## H at an interstitial site in amorphous In-Sn-Zn oxide (In:Sn:Zn = 4:1:1 at. ratio), 150-atom sample no. 1, Fermi level at the conduction band minimum, against ½H2
HISS results
remark: a learned potential made the glass; the activation energy is too high, to judge by measurements on In-Ga-Zn oxides
sum of the lowest formation energy and the long-range migration barrier, charge +1: 0.31 eV